First-principles data

Formula; Symmetry; Method; Aggregate shear-wave velocity VS [km/s]; Debye temperature derived from elastic moduli [K]
Sr2Pd3Pt; R-3m, no. 166; PET-OMat-S (machine-learned potential); 1.941; 235.8
Ru3Rh; Pm-3m, no. 221; PBEsol+D3(BJ)-ATM; 4.262; 595.1
SnGeSi6; Cm; GFN1-xTB (tight binding); 3.501; 408.1
LuSc7Te; P-6; SevenNet-0 (machine-learned potential); 1.732; 199.6
Pd3Pt5; I4/mmm, no. 139; EAM (force field); 1.890; 259.0
Pt2CoNi5; Immm; EAM (force field); 2.247; 332.9
CsK2RbI2Br2; I-4m2; GGA-PBE; 1.304; 119.2
YScTaNbO8; P2, no. 3; GGA-PBEsol; 2.474; 361.8
Al5Ga3C2O8; P1, no. 1; MACE-MPA-0 (machine-learned potential); 3.941; 554.8
In2Ga2PSb3; C2, no. 5; PET-MAD-S 1.6+D3(BJ) (machine-learned potential); 2.252; 243.5
CuRu3; Pm-3m; PET-OMat-S (machine-learned potential); 2.841; 398.6
MgCuIn4S8; F-43m, no. 216; PET-MAD-S 1.6 (machine-learned potential); 2.345; 281.2